Within r²SCAN+rVV10, Ba2PdAg3Bi4 (P-4m2) is found to have a real permittivity ε′ at 633 nm of 4.6 and an imaginary part of the dielectric constant at a wavelength of 633 nm of 11. Within r²SCAN+U+rVV10, V3OF11 (Pc) is found to have an average volume of vanadium atoms by Bader partitioning of 6.5 Å³, an average volume of oxygen atoms by Bader partitioning of 13.3 Å³ and an average volume of fluorine atoms by Bader partitioning of 13.5 Å³.